{"compound": "Mg4Zn3NiO8", "space_group": "P3m1, trigonal", "method": "PBEsol", "remark": "doubtful: the cell and its end members may not have kept one structure", "mixing enthalpy with respect to P3m1 MgZnO2 and P3m1 MgNiO2 [meV atom⁻¹]": 44.79}